Computed values

(11-23) TaNi2Si surface (P63/mmc), non-spin-polarized / DFT-PBEsol / E_surf 2.78 J/m2